[r2SCAN+rVV10] glassy LaAlO3, reaction Al-O + HCl → Al-Cl + H-O of one molecule with one Al-O bond, final state, representative 1.73 Å Al–O bond, attacked Al with 4 O neighbours, leaving O with 2 Al + 2 La neighbours at 84°, 118°, 131° to the bond (remark: a learned potential made the glass; other bonds change too; the molecule falls apart with no barrier; the attacked bond doesn't fully break): attacked-Al Bader charge = 2.47 e, net atomic charge of the leaving O from Bader analysis = -1.52 e, q_Bader(Cl of the molecule) = -0.82 e, transferred-H Bader charge = 0.63 e